DFT results

volume diffusion of Y in fcc Rh; RPBE (remark: the same calculation in r2SCAN missed its lab check); migration energy of the substitutional yttrium–rhodium vacancy complex: 1.66 eV